First-principles data

CH3 adsorbate on the Al-terminated (100) surface of RuAl precovered with 2.5 C₂H₅C₅H₄ per nm², 1.61 nm² cell; optB88-vdW//rev-vdW-DF2 (remark: the same calculation in rev-vdW-DF2 missed its lab check on clean surfaces; the layer rearranges into a higher form than its reference, and a lower one may exist; the search may have missed a lower arrangement of the layer; the clean surface's cell may differ in width); change in adsorption energy from the clean surface (positive if weaker) 0.31 eV
clean Ru(0001) surface, gain peak (mostly the antisymmetric C-H stretch of CH3 bonded to Si) in the infrared difference spectrum (after less before, reacting groups only, field normal to the surface, 20 cm-1 line width) of the step SiHMe3 → SiMe3* + H*, 1.0 nm² cell; r2SCAN+rVV10 (remark: not checked against measurements; the product may have lower forms); infrared intensity gained (per cell, as that of one line of the same height) 2.9 km/mol
the aqueous oxidation of the Si-Si bond of SiH(OSiH3)(SiH3)-SiH3 (a cluster model of silicon's native oxide) by H2O2 with HF, 3 further explicit waters, etchant at 1 mol/L, its parts already together, an alternative to the lowest path found, one-step oxidation; PBE0-D3(BJ)/SMD//B3LYP-D4 (remark: this method missed its lab check); Gibbs energy barrier at 25 °C (largest rise from the reactants or any minimum reached first) 94.1 kJ/mol
zinc blende InP, Mg–Si complex (Mg_In–Si_In), charge 0, atom: P with 1 Si at 2.27 Å, 1 Mg at 2.58 Å and 2 In at 2.60 Å, 2.3 Å from the defect; r2SCAN ΔSCF (remark: such values missed their lab check, which had only other elements; one k-point can split like atoms by about 0.3 eV); core-level P 2p binding-energy shift (relative to the perfect crystal) 0.16 eV; initial-state part of the P 2p shift (relative to the perfect crystal) 0.02 eV; final-state (screening) part of the P 2p shift (relative to the perfect crystal) 0.14 eV
interstitial O near the interface of amorphous HfO2 on amorphous In3GaZn2O8, 5.1 Å into the amorphous HfO2 from interface 1, bonded to 2 Hf + 1 O at charge 0, bonded to 3 Hf at charge -2; r²SCAN (remark: one site in one model; a metastable level in HSE06; includes a wider rearrangement of the stack; the same calculation in HSE06 missed its lab check); transition level above valence band of amorphous In3GaZn2O8 (0/-1) 0.19 eV; transition level above valence band of amorphous In3GaZn2O8 (-1/-2) 0.27 eV
RuSi (Pm-3m, no. 221), I bound to the Si vacancy, I next to 8 Ru and 6 Si, including the vacancy's formation, I taken from HI with release of H2, removed Si referred to the pure element; r²SCAN (remark: not checked against measurements); solution energy (without zero-point energy) 6.55 eV; solution energy (with zero-point energy) 6.58 eV
complex of InClF2 with SnCl3F formed when InF3 and SnCl4 exchange ligands in the gas phase, singlet; ωB97X-D3(BJ); entropy at 298 K and 1 bar relative to the separated reactants -148.1 J/(mol K); F-Sn distance (additional bond between the two reactants) 2.15 Å; F-Sn Mayer bond order (additional bond between the two reactants) 0.41; total Hirshfeld charge on the first reactant's atoms -0.01 e
wurtzite GaN (P63mc), interstitial Mo, charge +2, spin 1, about Cs symmetry, nucleus: Ga with 4 N at 1.83 to 2.06 Å and 1 Mo at 2.43 Å, 2.43 Å from the atom with the most spin, mean of 2 alike; DD-PBE0 on HSE06 geometries (remark: the isotropic part lacks core polarization); isotropic ⁶⁹Ga hyperfine coupling a -26.9 MHz; axial ⁶⁹Ga hyperfine coupling b (A∥ = a + 2b) 4.42 MHz